First-principles data

## orthorhombic CoCuAl (Imma)
DFT (LDA) results
density of states within about 0.2 eV of the Fermi level: 1.061 states/eV per atom
spin polarisation near the Fermi level: -61.72 %
largest spin moment on one atom: 0.904 μB

## VIr4Si5 (P3m1)
DFT-r2SCAN results
density of states within about 0.2 eV of the Fermi level: 0.402 states/eV per atom

## Mo2S3 (P21/m)
GFN1-xTB (tight binding) results
remark: doubtful: it relaxed to a cell whose proportions differ from the given one's by over 8%
density of states within about 0.2 eV of the Fermi level: 0.284 states/eV per atom

## tetragonal Hf3Nb2C3N2 (I4/mmm)
AM05 results
density of states within about 0.2 eV of the Fermi level: 0.327 states/eV per atom

## tetragonal MoPt4 (I4/m), +2.4% biaxial strain in the (001) plane
DFT-r2SCAN results
density of states within about 0.2 eV of the Fermi level: 0.872 states/eV per atom
mean in-plane stress, positive in tension: 7.675 GPa

## cubic TaPt2 (Fd-3m), on the lattice of TaCo2
DFT-HSE06 results
density of states within about 0.2 eV of the Fermi level: 0.586 states/eV per atom

## Nb2Mo5 (C2/m), +3% biaxial strain in the (001) plane, other dimensions held
DFT-HSE06 results
density of states within about 0.2 eV of the Fermi level: 0.431 states/eV per atom
energy relative to the unstrained cell: 50.92 meV/atom
mean in-plane stress, positive in tension: 15.81 GPa

## hcp Ni (P6_3/mmc), +1.5% shear strain between [0001] and [1-100]
DFT-r2SCAN results
density of states within about 0.2 eV of the Fermi level: 1.514 states/eV per atom
mean Fermi velocity: 2.715 10⁵ m/s
spin polarisation near the Fermi level: -80.68 %
largest spin moment on one atom: 0.721 μB
energy relative to the unstrained cell: 0.437 meV/atom
shear stress: 0.865 GPa
lab value: unstrained Ni (fcc, Fm-3m): ordered moment = 0.6 μB (for Ni, 0 K, neutron diffraction)

## tetragonal W3S2 (I4/mmm)
GFN1-xTB (tight binding) results
density of states within about 0.2 eV of the Fermi level: 0.701 states/eV per atom

## orthorhombic CaLaInSn (Amm2)
DFT-PBEsol results
density of states within about 0.2 eV of the Fermi level: 0.630 states/eV per atom
mean Fermi velocity: 3.026 10⁵ m/s
shear modulus (Hill average): 25.49 GPa
Young's modulus (Hill average): 65.11 GPa
Poisson's ratio (Hill average): 0.277
longitudinal speed of sound in a polycrystal: 3.839 km/s

## body-centered cubic Sr
r²SCAN+rVV10 results
density of states within about 0.2 eV of the Fermi level: 1.492 states/eV per atom
mean Fermi velocity: 2.847 10⁵ m/s
shear modulus (Hill average): 4.48 GPa
Young's modulus (Hill average): 11.84 GPa
elastic constant C11: 12.26 GPa
elastic constant C12: 10.37 GPa
lab value: Sr (fcc, Fm-3m): shear modulus = 6.08 GPa (298 K, annealed), Young's modulus = 15.7 GPa (300 K, annealed)

## Pt3Cu4 (R3m)
TPSS results
density of states within about 0.2 eV of the Fermi level: 0.494 states/eV per atom

## orthorhombic CaNiSi3 (Cmmm)
DFT-r2SCAN results
density of states within about 0.2 eV of the Fermi level: 0.297 states/eV per atom

## Gd2CuO4 (I4/mmm)
PBEsol+SOC results
density of states within about 0.2 eV of the Fermi level: 0.113 states/eV per atom
largest spin moment on one atom: 6.731 μB
largest orbital moment on one atom, in size: 0.018 μB

## Hf3VN (Pm-3m), on the lattice of Hf3TaN
DFT-r2SCAN results
remark: doubtful
density of states within about 0.2 eV of the Fermi level: 0.700 states/eV per atom
largest spin moment on one atom: 0.001 μB
spin polarisation near the Fermi level: -22.08 %

## tetragonal Zn3Lu4Ga (P4/mmm)
WC results
density of states within about 0.2 eV of the Fermi level: 0.676 states/eV per atom